cubic KO₃Pa [Pm3̄m, cubic] / HSE06, with r2SCAN's spin-orbit correction / calculated band gap in the photodiode 4.34 eV